{"formula": "YRhGa", "sg": "Pnma, #62", "xc": "r2SCAN meta-GGA", "magnetization M [μB/atom]": 0.00}
{"formula": "Na₆Li₂Hg", "sg": "I4/mmm, #139", "xc": "r2SCAN meta-GGA", "magnetization M [μB/atom]": 0.00}
{"formula": "VAlB₄", "sg": "Pmmm, #47", "xc": "r2SCAN meta-GGA", "magnetization M [μB/atom]": 0.00}
{"formula": "LiPdH₂", "sg": "P4/mmm, #123", "xc": "DFT (PBEsol)", "magnetization M [μB/atom]": 0.00}